{"formula": "Mg5Pt10Si16 (110)", "sg": "No. 216", "xc": "DFT-r2SCAN", "surface energy [J/m^2]": 1.17}